Compound  Symmetry  Method  Calculated min. direct gap [eV]
hexagonal RbZnP  P-6m2  HSE  1.498